DFT results

TiRh4Zn2Sn (space group P4/mmm); DFT (r2SCAN); formation energy from the elements: -0.69 eV/atom
ordered Sr0.5Ca0.5Se (space group P4/mmm); r2SCAN+rVV10; formation energy from the elements: -2.33 eV/atom
Cs2TlInBr6 (space group Fm-3m); r2SCAN+rVV10; formation energy from the elements: -1.45 eV/atom
Ti4Zn2In5 (space group P2/m); DFT (r2SCAN); formation energy from the elements: -0.22 eV/atom
Ba2Pd6SbTe (space group C2/m); DFT (r2SCAN); formation energy from the elements: -0.70 eV/atom
C11H14N2O4S (space group P21); r2SCAN+rVV10; formation energy from the elements: -0.29 eV/atom
Mg5Pt4Ag (space group P4/mmm); DFT (r2SCAN); formation energy from the elements: -0.77 eV/atom
MgHf (space group P4/nmm); DFT (r2SCAN); formation energy from the elements: -0.01 eV/atom
LiBaNpN3 (space group Cmcm); DFT (r2SCAN); formation energy from the elements: -1.19 eV/atom
Y2CuGe4O12 (space group P-1); r2SCAN+U; formation energy from the elements: -2.38 eV/atom
Sr3US7 (space group Imm2); r2SCAN+rVV10; formation energy from the elements: -1.85 eV/atom
Ca3Cu2In4 (space group C2/m); DFT (r2SCAN); formation energy from the elements: -0.41 eV/atom
Ba6Te3SeI2 (space group C2/m); r2SCAN+rVV10; formation energy from the elements: -2.00 eV/atom
Zn2TiWO6 (space group R3); r2SCAN+U; formation energy from the elements: -2.21 eV/atom
NiIn5 (space group Pmma); DFT (r2SCAN); formation energy from the elements: -0.07 eV/atom
PdAsTe4 (space group P2/m); r2SCAN+rVV10; formation energy from the elements: -0.10 eV/atom
MnSbTe3 (space group Pnma); r2SCAN+rVV10; formation energy from the elements: -0.28 eV/atom
Cs5Bi2Te5 (space group C2/m); r2SCAN+rVV10; formation energy from the elements: -0.88 eV/atom
Nb2Mn3Fe (space group P63/mmc); DFT (r2SCAN); formation energy from the elements: -0.03 eV/atom
Ca2Pt2In3Ge (space group Cm); DFT (r2SCAN); formation energy from the elements: -0.80 eV/atom
TmInSnCl6 (space group P312); r2SCAN+rVV10; formation energy from the elements: -1.79 eV/atom
RbTl2SnBr5 (space group Cmcm); r2SCAN+rVV10; formation energy from the elements: -1.11 eV/atom
Y8Ge3AsTe3 (space group R-3m); r2SCAN+rVV10; formation energy from the elements: -1.34 eV/atom
Li2Sb(CO3)(PO4) (space group P21/m); DFT (r2SCAN); formation energy from the elements: -1.98 eV/atom